Simulation summary

| compound | space group | system | method | mean atomic volume [Å^3/atom] |
|---|---|---|---|---|
| KCsLi2S2 | #99 | - | DFT-PBEsol | 24 |
| Pt4AlGa3Ge4 | #215 | - | AM05 | 17 |
| antiperovskite Sr3SnO | Pm-3m | -2.4% biaxial strain in the (001) plane | DFT-PBEsol | 25 |
| ruthenium dinitride (RuN2) | #58 | +1.5% strain applied along the [001] axis | SCAN | 9 |
| BaPd | #166 | - | PET-OMat-S (machine-learned potential) | 40 |
| Ti4Cr4CN3 | #107 | - | r²SCAN+rVV10 | 10 |
| BiRhF6 | #148 | - | WC | 15 |
| Pt2IrAg | #47 | - | rev-vdW-DF2 | 15 |